First-principles data

crystal; case; theory; remark; E_seg relative to a substitutional site in bulk HfO₂ (negative if bound) [eV]
substitutional Si replacing Hf at the monoclinic HfO₂ (-111) twin boundary; solute on the Hf sublattice 4.0 Å from the boundary plane, charge state 0, coverage one atom per 1.32 nm²; r²SCAN; not checked against measurements; -0.27